Q: What does r²SCAN give for BaSr4Al9 [R-3m]?
A: The density of states at the Fermi level is 0.42 per eV per atom.